First-principles data

At the PBEsol level, ordered ZnSn0.5Si0.5O3 [R3, no. 146] shows a second-order elastic constant C13 of 134.3 GPa, a second-order elastic constant C33 of 304.2 GPa, a second-order elastic constant C44 of 94.96 GPa, a polycrystalline Poisson's ratio ν (Hill average) of 0.297, a longitudinal sound velocity vl (polycrystalline) of 7.476 km s⁻¹ and a speed of sound (shear waves, polycrystal) of 4.019 km s⁻¹. According to r2SCAN, chalcopyrite CuGaS2 has a second-order elastic constant C13 of 71.28 GPa, a second-order elastic constant C33 of 119.7 GPa, a second-order elastic constant C44 of 52.59 GPa, a polycrystalline Poisson's ratio ν (Hill average) of 0.307, a longitudinal sound velocity vl (polycrystalline) of 5.611 km s⁻¹ and a speed of sound (shear waves, polycrystal) of 2.960 km s⁻¹. According to r2SCAN, AuNbPd2 [R-3m, no. 166] has a second-order elastic constant C13 of 115.6 GPa, a second-order elastic constant C33 of 279.9 GPa, a second-order elastic constant C44 of 46.12 GPa, a polycrystalline Poisson's ratio ν (Hill average) of 0.384, a longitudinal sound velocity vl (polycrystalline) of 4.205 km s⁻¹ and a speed of sound (shear waves, polycrystal) of 1.827 km s⁻¹. At the r2SCAN level, Cl6In2KLa [R3, no. 146] shows a second-order elastic constant C13 of 8.87 GPa, a second-order elastic constant C33 of 8.46 GPa, a second-order elastic constant C44 of 4.56 GPa, a polycrystalline Poisson's ratio ν (Hill average) of 0.387, a longitudinal sound velocity vl (polycrystalline) of 2.247 km s⁻¹ and a speed of sound (shear waves, polycrystal) of 0.965 km s⁻¹. At the LDA level, AuFeGa2Rh4 [P4/mmm, no. 123] shows a second-order elastic constant C13 of 222.9 GPa, a second-order elastic constant C33 of 283.1 GPa, a second-order elastic constant C44 of 113.5 GPa, a maximum site-projected spin moment of 2.964 μB, an E_MCA (positive: easy axis, negative: easy plane) of 0.094 meV per atom and a magnetocrystalline anisotropy energy density (positive for an easy axis) of 1.115 MJ/m³. At the PBEsol+D3(BJ) level, FI2La [P6_3/mmc, no. 194] shows a second-order elastic constant C13 of 18.99 GPa, a second-order elastic constant C33 of 54.67 GPa, a second-order elastic constant C44 of 17.87 GPa and a polycrystalline Poisson's ratio ν (Hill average) of 0.272. At the PBEsol level, CoTa [P4/mmm, no. 123] shows a second-order elastic constant C13 of 202.9 GPa, a second-order elastic constant C33 of 346.6 GPa, a second-order elastic constant C44 of 94.27 GPa, a polycrystalline Poisson's ratio ν (Hill average) of 0.383, a longitudinal sound velocity vl (polycrystalline) of 4.729 km s⁻¹ and a speed of sound (shear waves, polycrystal) of 2.059 km s⁻¹. According to r2SCAN, RuPt6Ni [P4/mmm] has a second-order elastic constant C13 of 194.5 GPa, a second-order elastic constant C33 of 338.5 GPa, a second-order elastic constant C44 of 103.4 GPa, a maximum site-projected spin moment of 1.970 μB, a polycrystalline Poisson's ratio ν (Hill average) of 0.335 and a longitudinal sound velocity vl (polycrystalline) of 4.375 km s⁻¹. At the PBEsol level, Fe2O5SrY [P4/mmm, no. 123] shows a second-order elastic constant C13 of 61.86 GPa, a second-order elastic constant C33 of 173.9 GPa, a second-order elastic constant C44 of 61.06 GPa, a maximum site-projected spin moment of 2.735 μB, a polycrystalline Poisson's ratio ν (Hill average) of 0.259 and a longitudinal sound velocity vl (polycrystalline) of 6.293 km s⁻¹. At the PBEsol level, AgBa2F2LiTe2 [P-4m2, no. 115] shows a second-order elastic constant C13 of 35.33 GPa, a second-order elastic constant C33 of 49.02 GPa, a second-order elastic constant C44 of 29.27 GPa, a polycrystalline Poisson's ratio ν (Hill average) of 0.284, a longitudinal sound velocity vl (polycrystalline) of 3.544 km s⁻¹ and a speed of sound (shear waves, polycrystal) of 1.948 km s⁻¹. According to LDA, 1T-Te2Zr [P-3m1, no. 164] has a second-order elastic constant C13 of 15.87 GPa, a second-order elastic constant C33 of 54.33 GPa, a second-order elastic constant C44 of 20.28 GPa and a polycrystalline Poisson's ratio ν (Hill average) of 0.215. At the PBEsol level, CuGaSiTe4 [I-4, no. 82] shows a second-order elastic constant C13 of 29.89 GPa, a second-order elastic constant C33 of 53.26 GPa, a second-order elastic constant C44 of 31.38 GPa, a polycrystalline Poisson's ratio ν (Hill average) of 0.252, a longitudinal sound velocity vl (polycrystalline) of 3.374 km s⁻¹ and a speed of sound (shear waves, polycrystal) of 1.942 km s⁻¹. At the PBEsol+U level, AuO2Sc [R-3m, no. 166] shows a second-order elastic constant C13 of 118.4 GPa, a second-order elastic constant C33 of 385.0 GPa, a second-order elastic constant C44 of 19.10 GPa, a polycrystalline Poisson's ratio ν (Hill average) of 0.367, a longitudinal sound velocity vl (polycrystalline) of 4.990 km s⁻¹ and a speed of sound (shear waves, polycrystal) of 2.291 km s⁻¹. At the r2SCAN level, Fe7Pd [I4/mmm, no. 139] shows a second-order elastic constant C13 of 150.6 GPa, a second-order elastic constant C33 of 251.3 GPa, a second-order elastic constant C44 of 96.52 GPa, a maximum site-projected spin moment of 2.992 μB, an orbital magnetic moment of the most magnetic element of 0.044 μB and a polycrystalline Poisson's ratio ν (Hill average) of 0.324. According to r2SCAN, CaAl2P2 [P63/mmc] has a second-order elastic constant C13 of 35.13 GPa, a second-order elastic constant C33 of 142.7 GPa, a second-order elastic constant C44 of 46.63 GPa, a polycrystalline Poisson's ratio ν (Hill average) of 0.212, a longitudinal sound velocity vl (polycrystalline) of 7.680 km s⁻¹ and a speed of sound (shear waves, polycrystal) of 4.640 km s⁻¹. At the PBEsol level, BaCdZn2 [R3m, no. 160] shows a second-order elastic constant C13 of 20.93 GPa, a second-order elastic constant C33 of 59.74 GPa, a second-order elastic constant C44 of 9.68 GPa, a polycrystalline Poisson's ratio ν (Hill average) of 0.311, a longitudinal sound velocity vl (polycrystalline) of 3.183 km s⁻¹ and a speed of sound (shear waves, polycrystal) of 1.668 km s⁻¹. At the PBEsol level, AlGaN2 [P3m1] shows a second-order elastic constant C13 of 97.74 GPa, a second-order elastic constant C33 of 382.9 GPa, a second-order elastic constant C44 of 97.50 GPa, a polycrystalline Poisson's ratio ν (Hill average) of 0.259, a HV (empirical estimate) of 17.05 GPa and a longitudinal sound velocity vl (polycrystalline) of 8.551 km s⁻¹. According to PBEsol, Bi2O6Pb [P-31m, no. 162] has a second-order elastic constant C13 of 55.23 GPa, a second-order elastic constant C33 of 79.22 GPa, a second-order elastic constant C44 of 37.32 GPa, a polycrystalline Poisson's ratio ν (Hill average) of 0.314, a longitudinal sound velocity vl (polycrystalline) of 3.970 km s⁻¹ and a speed of sound (shear waves, polycrystal) of 2.069 km s⁻¹. At the LDA level, MnPd6Zr [P4/mmm, no. 123] shows a second-order elastic constant C13 of 174.6 GPa, a second-order elastic constant C33 of 272.0 GPa, a second-order elastic constant C44 of 116.6 GPa, a maximum site-projected spin moment of 3.809 μB, an E_MCA (positive: easy axis, negative: easy plane) of -0.009 meV per atom and a magnetocrystalline anisotropy energy density (positive for an easy axis) of -0.098 MJ/m³. According to r2SCAN, LaMnSn2Ti [I-4m2, no. 119] (remark: doubtful) has a second-order elastic constant C13 of 52.61 GPa, a second-order elastic constant C33 of 119.4 GPa, a second-order elastic constant C44 of 31.62 GPa, a maximum site-projected spin moment of 3.997 μB, an orbital magnetic moment of the most magnetic element of 0.015 μB and a polycrystalline Poisson's ratio ν (Hill average) of 0.307. According to LDA, CrIr6Ta [P4/mmm, no. 123] has a second-order elastic constant C13 of 253.4 GPa, a second-order elastic constant C33 of 591.4 GPa, a second-order elastic constant C44 of 286.5 GPa, a maximum site-projected spin moment of 1.309 μB, an E_MCA (positive: easy axis, negative: easy plane) of -0.210 meV per atom and a magnetocrystalline anisotropy energy density (positive for an easy axis) of -2.426 MJ/m³. According to r2SCAN, Cd2InO6Sb [R3, no. 146] has a second-order elastic constant C13 of 110.1 GPa, a second-order elastic constant C33 of 194.6 GPa, a second-order elastic constant C44 of 68.42 GPa, a polycrystalline Poisson's ratio ν (Hill average) of 0.315, a longitudinal sound velocity vl (polycrystalline) of 5.916 km s⁻¹ and a speed of sound (shear waves, polycrystal) of 3.076 km s⁻¹. According to BLYP+D3(BJ), AgAl4Au3O8 [R-3m, no. 166] has a second-order elastic constant C13 of 68.02 GPa, a second-order elastic constant C33 of 469.0 GPa, a second-order elastic constant C44 of 14.58 GPa, a polycrystalline Poisson's ratio ν (Hill average) of 0.344, a longitudinal sound velocity vl (polycrystalline) of 5.333 km s⁻¹ and a speed of sound (shear waves, polycrystal) of 2.602 km s⁻¹. According to r2SCAN, Al2Te3 [I4_1md, no. 109] has a second-order elastic constant C13 of 7.56 GPa, a second-order elastic constant C33 of 32.24 GPa, a second-order elastic constant C44 of 15.08 GPa, a polycrystalline Poisson's ratio ν (Hill average) of 0.238, a longitudinal sound velocity vl (polycrystalline) of 3.074 km s⁻¹ and a speed of sound (shear waves, polycrystal) of 1.802 km s⁻¹. According to PBEsol, Au2CuGa [P4/mmm, no. 123] has a second-order elastic constant C13 of 146.3 GPa, a second-order elastic constant C33 of 155.8 GPa, a second-order elastic constant C44 of 49.49 GPa, a polycrystalline Poisson's ratio ν (Hill average) of 0.428, a longitudinal sound velocity vl (polycrystalline) of 3.533 km s⁻¹ and a speed of sound (shear waves, polycrystal) of 1.250 km s⁻¹. At the WC level, LiSbSr [P6_3/mmc, no. 194] shows a second-order elastic constant C13 of 20.83 GPa, a second-order elastic constant C33 of 50.95 GPa, a second-order elastic constant C44 of 33.14 GPa, a polycrystalline Poisson's ratio ν (Hill average) of 0.174, a longitudinal sound velocity vl (polycrystalline) of 4.213 km s⁻¹ and a speed of sound (shear waves, polycrystal) of 2.647 km s⁻¹. At the PBEsol level, GeHfRu [P-6m2, no. 187] (on the lattice of NbRuGe) shows a second-order elastic constant C13 of 159.5 GPa, a second-order elastic constant C33 of 349.8 GPa, a second-order elastic constant C44 of 43.26 GPa, a polycrystalline Poisson's ratio ν (Hill average) of 0.376, a longitudinal sound velocity vl (polycrystalline) of 5.144 km s⁻¹ and a speed of sound (shear waves, polycrystal) of 2.293 km s⁻¹. According to r2SCAN, PbS6Sr5 [P-31m, no. 162] has a second-order elastic constant C13 of 26.76 GPa, a second-order elastic constant C33 of 114.9 GPa, a second-order elastic constant C44 of 32.06 GPa, a polycrystalline Poisson's ratio ν (Hill average) of 0.254, a longitudinal sound velocity vl (polycrystalline) of 4.714 km s⁻¹ and a speed of sound (shear waves, polycrystal) of 2.707 km s⁻¹. According to r2SCAN, Ca2O2Se2Zr [I4/mmm, no. 139] has a second-order elastic constant C13 of 30.18 GPa, a second-order elastic constant C33 of 98.61 GPa, a second-order elastic constant C44 of 40.15 GPa, a polycrystalline Poisson's ratio ν (Hill average) of 0.224, a longitudinal sound velocity vl (polycrystalline) of 5.930 km s⁻¹ and a speed of sound (shear waves, polycrystal) of 3.538 km s⁻¹. At the PBEsol level, Pd2AgSn [P4/mmm] shows a second-order elastic constant C13 of 145.4 GPa, a second-order elastic constant C33 of 181.2 GPa, a second-order elastic constant C44 of 66.39 GPa, a polycrystalline Poisson's ratio ν (Hill average) of 0.380, a longitudinal sound velocity vl (polycrystalline) of 4.291 km s⁻¹ and a speed of sound (shear waves, polycrystal) of 1.889 km s⁻¹. At the PBEsol level, Co2Fe5Sn [I4/mmm, no. 139] shows a second-order elastic constant C13 of 174.7 GPa, a second-order elastic constant C33 of 196.9 GPa, a second-order elastic constant C44 of 126.3 GPa, a maximum site-projected spin moment of 2.459 μB, a polycrystalline Poisson's ratio ν (Hill average) of 0.350 and a longitudinal sound velocity vl (polycrystalline) of 5.439 km s⁻¹. According to rVV10, CoRh5 [P-3m1, no. 164] has a second-order elastic constant C13 of 118.3 GPa, a second-order elastic constant C33 of 446.3 GPa, a second-order elastic constant C44 of 114.0 GPa, a maximum site-projected spin moment of 1.797 μB, an orbital magnetic moment of the most magnetic element of 0.110 μB and a polycrystalline Poisson's ratio ν (Hill average) of 0.259.